{"formula": "Al(CH₃)₂Cl/NiAl(110) adsorption system (Al/Ni-terminated, 8.5 CO/nm² preadsorbed)", "case": "0.94 nm² cell", "xc": "RPBE//rev-vdW-DF2", "remark": "the same calculation in rev-vdW-DF2 missed its lab check on clean surfaces", "E_ads (negative if bound) [eV]": 0.94}
{"formula": "Li2Pd3B", "sg": "P4332", "case": "r2SCAN structure", "xc": "HSE06 + Boltzmann transport with a constant relaxation time", "remark": "the same calculation in r2SCAN missed its lab check on Hall coefficients for a constant mean free path", "ordinary Hall coefficient R0 in the weak-field limit at 295 K (negative for electron-like carriers) [×10⁻¹⁰ m³/C]": -19.4}
{"formula": "gaseous Fe(CO)4(NCMe)", "case": "name: (acetonitrile)tetracarbonyliron", "xc": "PBE0-D3(BJ)//ωB97X-D3(BJ)", "remark": "not checked against measurements; the double hybrid and the other functionals disagree", "vertical ionisation energy (VIE) [eV]": 7.28, "adiabatic ionization energy (AIE) [eV]": 6.50, "AEA (anion consists of loosely bound fragments) [eV]": 1.70}
{"formula": "K + Rb system (two neutral atoms in free space)", "case": "lowest electronic state found, relative to the separate atoms", "xc": "scalar-relativistic PBE0", "remark": "not checked against measurements", "interaction energy ΔE_int at 1.2 Å [eV]": 71.30, "interaction energy ΔE_int at 1.3 Å [eV]": 51.25, "interaction energy ΔE_int at 1.4 Å [eV]": 37.00, "interaction energy ΔE_int at 1.5 Å [eV]": 26.90, "interaction energy ΔE_int at 1.6 Å [eV]": 19.60, "interaction energy ΔE_int at 1.8 Å [eV]": 10.39}
{"formula": "cubic boron arsenide", "sg": "F4̄3m", "case": "Cr interstitial, neutral, 1e20 defects/cm³", "xc": "r2SCAN + T-matrix and Boltzmann transport", "remark": "this method missed its lab check", "mean phonon scattering rate at 1.5 THz due solely to defect-induced IFC changes [ns⁻¹]": 0.35, "mean phonon scattering rate at 2 THz due solely to defect-induced IFC changes [ns⁻¹]": 1.3, "mean phonon scattering rate at 3 THz due solely to defect-induced IFC changes [ns⁻¹]": 15, "mean phonon scattering rate at 4 THz due solely to defect-induced IFC changes [ns⁻¹]": 140, "mean phonon scattering rate at 6 THz due solely to defect-induced IFC changes [ns⁻¹]": 110, "mean phonon scattering rate at 8 THz due solely to defect-induced IFC changes [ns⁻¹]": 87}
{"formula": "a 5-layer stack of WS2 in AbA BcB AbA BaB AbA stacking", "case": "sites lettered from the bottom, anions in capitals", "xc": "rev-vdW-DF2 with spin-orbit coupling", "remark": "not checked against measurements", "mean electrostatic potential at the atomic positions in layer 2 referenced to that in layer 1 (bottom layer counted first) [mV]": -50.7, "mean electrostatic potential at the atomic positions in layer 3 referenced to that in layer 2 (bottom layer counted first) [mV]": 59.0, "mean electrostatic potential at the atomic positions in layer 4 referenced to that in layer 3 (bottom layer counted first) [mV]": -0.3, "mean electrostatic potential at the atomic positions in layer 5 referenced to that in layer 4 (bottom layer counted first) [mV]": -8.1}
{"formula": "hydroxylated α-phase Al₂O₃(0001) with 15.3 bridging OH per nm², after replacing 5.1 OH per nm² with Cl", "case": "reaction OH(surface) + HCl(g) → Cl(surface) + H2O(g), 1.37 nm² cell", "xc": "RPA@PBEsol//r2SCAN+rVV10", "remark": "not checked against measurements; a rebuilt layer, which a real surface needn't reach", "average reaction energy from zero to this coverage [eV]": 0.35}
{"formula": "m-HfO₂(001) on a-SiO₂", "case": "O atom (bonded to 1 H at 0.96 Å and 2 Hf at 2.05 to 2.25 Å; bonded to the added H; 0.3 Å into the monoclinic HfO2 from the interface) at an O vacancy with added 2 H (charge +2; 0.1 Å into the monoclinic HfO2 from the interface) in a stack", "xc": "PBEsol ΔSCF on HSE06 geometries", "remark": "atoms' shifts narrowly missed their lab check; one small model of the interface", "defect-induced shift in the O 1s binding energy of the same atom [eV]": 2.87, "initial-state contribution to the O 1s core-level shift relative to the same atom without the defect [eV]": 2.03, "core-hole screening contribution to the O 1s shift with respect to the same atom in the absence of the defect [eV]": 0.84}
{"formula": "Ru(acac)2(CO)2 adsorbed on Ru/Si-terminated CsCl-type RuSi(110)", "case": "acac: acetylacetonate", "xc": "rev-vdW-DF2", "ΔZPE of adsorption [eV]": 0, "Bader net charge Q_ads [e]": -0.40, "Δφ on adsorption at 1.7 nm² per adsorbate [eV]": -0.91, "highest-frequency harmonic mode of the adsorbate [cm^-1]": 3110}
{"formula": "beta-silicon carbide", "case": "Si-site B, charge -1, no free-carrier scattering, 1e20 defects/cm³", "xc": "PBEsol (partly with r2SCAN force constants) + T-matrix and Boltzmann transport", "remark": "the same calculation in r2SCAN missed its lab check on dopants that give free carriers; the defect's scattering is probably a little low", "κL reduction at 300 K [%]": 19, "extra thermal resistivity at T = 300 K [m K/kW]": 0.48}
{"formula": "an extra Al atom in amorphous ZnSnO3", "case": "Fermi level at mid-gap", "xc": "PBEsol on r2SCAN geometries", "remark": "not checked against measurements; a learned potential made the glass", "energetically favored charge state [e]": 3}
{"formula": "AlO* on Ru(0001)", "xc": "rev-vdW-DF2", "remark": "this method missed its lab check", "ΔEf (vs. Al(s), H₂O(g), H₂(g)) [eV]": -1.29}
{"formula": "gas-phase ion-pair formation e⁻ + MoO2Cl(NMe2) → MoO2(NMe2)⁺ + Cl⁻ + e⁻", "xc": "PBE0-D3(BJ)//ωB97X-D3(BJ)", "remark": "not checked against measurements", "thermodynamic threshold energy at 0 K [eV]": 8.79}
{"formula": "amorphous indium zinc oxide with an atomic In:Zn ratio of 1:3", "case": "O atom (bonded to 2 In and 2 Zn; 3.14 Å from the defect) at an O vacancy holding one H (charge -1; as H on metal; the missing O was bonded to 1 In and 3 Zn; nearest metals Zn at 1.9 Å, Zn at 2.0 Å, Zn at 2.1 Å, In at 2.1 Å and Zn at 3.0 Å)", "xc": "r2SCAN", "remark": "such values missed their lab check; a learned potential made the glass; it may ionize in a larger cell; metals trap two of the electrons, and in HSE06 such forms are almost never as stable as charge +1; the sign means little, as η is near 1", "¹⁷O QCC (C_Q) [MHz]": 3.59, "η (EFG)": 0.98}
{"formula": "D019 Ni₃Sn", "xc": "TASK", "remark": "not checked against measurements", "AFS (sum of spin-up and spin-down) [Å⁻²]": 24.4, "average carrier speed at the Fermi level [×10⁵ m/s]": 4.50, "Fermi-level DOS per atom [states/(eV atom)]": 0.493}
{"formula": "an isolated pair of neutral Sc and Ta atoms", "case": "lowest electronic state found", "xc": "scalar-relativistic r2SCAN", "ε_HOMO(R = 0.7 Å) [eV]": -5.99, "ε_HOMO(R = 0.8 Å) [eV]": -5.36, "ε_HOMO(R = 0.9 Å) [eV]": -5.08, "ε_HOMO(R = 1 Å) [eV]": -4.91, "ε_HOMO(R = 1.1 Å) [eV]": -3.86, "ε_HOMO(R = 1.2 Å) [eV]": -3.55}
{"formula": "SiH₂* → SiH* + H* on the Si-terminated CoSi₂(111) surface", "xc": "r2SCAN+rVV10//rev-vdW-DF2", "remark": "not checked against measurements", "reaction energy at infinite separation of the adsorbed species [eV]": -0.53}
{"formula": "spinel nickel cobalt sulfide", "case": "r2SCAN structure", "xc": "HSE06 + Boltzmann transport with a constant relaxation time", "remark": "the same calculation in r2SCAN missed its lab check on Hall coefficients for a constant mean free path", "ordinary Hall coefficient R0 in the weak-field limit at 295 K (negative for electron-like carriers) [×10⁻¹⁰ m³/C]": 0.860}
{"formula": "amorphous-phase InGaZnO₄", "case": "Ga atom (with a share of the trapped electrons; neighbours O at 1.89, 1.90 and 1.91 Å; nearest metal Zn at 2.56 Å; 1.7 Å from the defect) at an O vacancy (charge 0; the missing O was bonded to 1 In, 1 Ga and 1 Zn; nearest metals Ga at 1.7 Å, Zn at 1.8 Å, In at 2.4 Å, Zn at 3.2 Å and In at 3.4 Å)", "xc": "LAK ΔSCF on r2SCAN geometries", "remark": "not checked against measurements; a learned potential made the glass", "Ga 2p core-level binding energy shift relative to the Ga average in the defect-free film [eV]": -0.97}
{"formula": "amorphous In-Ga-Zn oxide (In:Ga:Zn = 10:1:1)", "case": "O atom (neighbours In at 2.10 Å (which has 6 O), Ga at 2.11 Å (5 O), In at 2.16 Å (6 O), In at 2.17 Å (6 O)), defect-free, quenched sample 2, 1 eV broadening, energy scale calibrated to ZnO's measured peak", "xc": "r2SCAN with half a core hole", "remark": "not checked against measurements; a learned potential made the glass", "peak absorption cross section at the oxygen K edge (1st peak out of 3) [Mb]": 0.89, "peak absorption cross section at the oxygen K edge (2nd peak out of 3) [Mb]": 1.20, "O K-edge XANES intensity at the top of peak 3 of 3 (as a cross section) [Mb]": 0.44}
{"formula": "monoclinic zirconia", "case": "Zr-site Re, net spin 1 μB at charge -2 and 0 μB at charge -3", "xc": "HISS", "remark": "one charge is never the lowest (negative U); the spin is unsure; the host also self-traps holes; such values missed their lab check", "vertical luminescence energy for valence-band hole capture, initial defect charge -3 [eV]": 4.52}
{"formula": "the reaction 2 Ru(C6H6)(chd)(g) + 3 SiH4(g) → Ru2Si3(s) + 4 C6H6(g) + 8 H2(g)", "case": "chd: 1,3-cyclohexadiene", "xc": "CCSD(T) with measured sublimation enthalpies and rev-vdW-DF2's formation energy of the solid", "enthalpy of reaction at 298 K [eV]": -5.53}
{"formula": "diamond cubic silicon", "case": "complex formed by substitutional Pt and a Na interstitial, net spin 1 μB at charge 0 and 0 μB at charge -1", "xc": "r2SCAN", "remark": "the spin is unsure; such values missed their lab check", "reorganisation energy λ for q = 0, starting at the q = -1 equilibrium geometry [eV]": 0.12, "Huang-Rhys parameter for charge state 0, from the relaxed geometry of charge state -1": 6.3, "energy of the effective phonon mode at charge 0, 1D configuration coordinate for the 0/-1 transition [meV]": 19, "reorganisation energy λ for q = -1, starting at the q = 0 equilibrium geometry [eV]": 0.10, "Huang-Rhys parameter for charge state -1, from the relaxed geometry of charge state 0": 5.8, "energy of the effective phonon mode at charge -1, 1D configuration coordinate for the 0/-1 transition [meV]": 18}
{"formula": "amorphous indium gallium oxide with an atomic In:Ga ratio of 1:5", "case": "Ga atom (bonded to 4 O; 3.39 Å from the defect) at an O vacancy holding one H (charge -1; as H on metal; the missing O was bonded to 1 In and 2 Ga; nearest metals Ga at 1.9 Å, In at 2.0 Å, Ga at 2.4 Å, Ga at 3.4 Å and Ga at 3.6 Å)", "xc": "HSE06 on r2SCAN geometries", "remark": "such values missed their lab check; a learned potential made the glass; metals trap two of the electrons, and in HSE06 such forms are almost never as stable as charge +1", "NQCC C_Q for Ga-71 [MHz]": 19.9}
{"formula": "CaNiIn₄", "sg": "Cmcm", "case": "r2SCAN structure, axes a < c < b", "xc": "r2SCAN + spin-orbit coupling", "G/A (ballistic) across (001) [×10¹⁵ S/m²]": 0.435, "G/A (ballistic) across (100) [×10¹⁵ S/m²]": 0.543, "G/A (ballistic) across (010) [×10¹⁵ S/m²]": 0.372, "G/A (ballistic) across (110) [×10¹⁵ S/m²]": 0.536, "G/A (ballistic) across (101) [×10¹⁵ S/m²]": 0.516, "G/A (ballistic) across (011) [×10¹⁵ S/m²]": 0.442}
{"formula": "Ar + Cu system (two neutral atoms in free space)", "case": "lowest electronic state found", "xc": "scalar-relativistic r2SCAN", "ε_HOMO(R = 0.2 Å) [eV]": -4.60, "ε_HOMO(R = 0.25 Å) [eV]": -2.55, "ε_HOMO(R = 0.3 Å) [eV]": -3.62, "ε_HOMO(R = 0.35 Å) [eV]": -3.26, "ε_HOMO(R = 0.4 Å) [eV]": -3.25, "ε_HOMO(R = 0.45 Å) [eV]": -3.90}
{"formula": "W(110) (clean surface)", "case": "methoxo(methyl)bis(methylcyclopentadienyl)hafnium adsorbed on a full inhibitor layer of butylphosphonic acid (bound by BuPO3H2 → PC4H10O3* + ½ H2; 5.4 per nm²), 1.48 nm² cell", "xc": "rev-vdW-DF2//r2SCAN+rVV10", "remark": "not checked against measurements", "molecular adsorption energy, E(surface + molecule) − E(surface) − E(molecule) [eV]": -0.55}
{"formula": "methylated amorphous SiO2 (a model of SiOCH), with 2.8 Si-CH3 and 1.4 OH per nm², carrying the product of O-H* + Mo(NtBu)2(NMe2)2 → O-Mo(NtBu)2(NMe2)* + HNMe2", "case": "reaction Mo(NtBu)2(NMe2)* + H2 → MoH(NtBu)2* + HNMe2, 1.45 nm² cell, gas at 10 Pa", "xc": "transition-state theory on r2SCAN+rVV10", "remark": "not checked against measurements; one patch of a glass that a learned potential made; the reference surface relaxed to a lower form; the slab may have a lower form", "base-10 logarithm of the per-site net rate in s⁻¹ at 150 °C, assuming no competing reactions": -12.5, "base-10 logarithm of the per-site net rate in s⁻¹ at 250 °C, assuming no competing reactions": -9.6, "base-10 logarithm of the per-site net rate in s⁻¹ at 350 °C, assuming no competing reactions": -7.6, "base-10 logarithm of the per-site net rate in s⁻¹ at 450 °C, assuming no competing reactions": -6.2}
{"formula": "O in the symmetric tilt Σ3(112)/[11̄0] GB of fcc Ir", "case": "one solute atom per 0.72 nm²", "xc": "RPBE", "remark": "only its sign in r2SCAN was checked against measurements", "ΔW_sep per solute atom (Rice-Wang), as-cleaved solute site, negative for embrittlement [eV]": -2.97}
{"formula": "(Zn, Ti) co-doped layered hexagonal GaN with 25% Zn and 25% Ti on the cation sites, layers held flat", "case": "stress-free, one quasi-random Ga24Zn12Ti12N48 cell", "xc": "r2SCAN+rVV10", "remark": "not checked against measurements", "relative energy with respect to the wurtzite phase [meV per formula unit]": 227.4}
{"formula": "the product complex of the gas-phase silylation Cu(acac)2 + Si2H6 → Cu(SiH3)(acac) + SiH3OC(CH3)(CHC(CH3)(O))", "case": "doublet; acac: acetylacetonate", "xc": "PW6B95-D3(BJ)//ωB97X-D3(BJ)", "remark": "not checked against measurements", "298 K enthalpy referenced to the isolated reactants [kJ mol⁻¹]": 20.4}
{"formula": "gas-phase reaction V(NtBu)I3 → V(NtBu)I2 + I", "xc": "PBE0-D3(BJ)", "interatomic distance from vanadium to the iodine atom of the leaving ligand in the reactant [Å]": 2.510, "cumulative Wiberg-Mayer bond order of the leaving ligand to the remaining fragment": 0.99, "relaxed bond stiffness (inverse compliance) of the bond being cleaved [N/m]": 170, "Bader charge of the leaving ligand in the reactant [e]": -0.42, "De (frozen fragment geometries) [kJ mol⁻¹]": 258}